Computed values

Ag segregated at the Σ5 (310)[001] symmetric tilt grain boundary in fcc Rh (solute swapped for a Rh atom 0.6 Å from the plane of the boundary, one per 0.91 nm² of boundary area) was studied in r2SCAN (remark: this method missed its lab check), where its segregation energy relative to a substitutional site in bulk Rh (negative = favorable segregation) equals -0.29 eV.